{"compound": "ZrNbSnS6", "space_group": "P3m1", "method": "PBEsol+DMFT", "largest screened d-shell local moment in the paramagnetic phase [μ_B]": 0.257, "largest instantaneous d-shell moment m_inst [μ_B]": 1.683, "quasiparticle mass enhancement factor m*/mb": 1.191}